- wurtzite gallium nitride (space group P6$_{3}$mc, hexagonal), $\mathrm{Mg_{Ga}}$-$\mathrm{F_{N}}$ complex, charge 0, spin 1/2, about C1 symmetry, nucleus: Ga with 3 N at 1.95 to 1.96 Å, with the most spin: r2SCAN on HSE06 geometries (remark: this charge is never the stable one; the isotropic part lacks core polarization; in a test radical the isotropic part was over 25% off the all-electron value) ⁶⁹Ga isotropic hyperfine coupling 2120 MHz, anisotropic part (A∥ − a$_{iso}$)/2 of the ⁶⁹Ga hyperfine interaction 91.8 MHz